DFT results

Task: estimate the PBE+D3(BJ) result for 2H-SnS2 (space group P-3m1) ((0001) plane strained biaxially by -3%).
Answer: electron band mass 0.38 m_0